crystal, symmetry, functional, remark, energy relative to the Cm phase [meV/atom]
wurtzite SiC, -, GFN1-xTB (tight binding), -, -188.3
wurtzite SiGe, P63mc, r2SCAN+rVV10, doubtful: it includes the strain energy of another functional's geometry, 23.28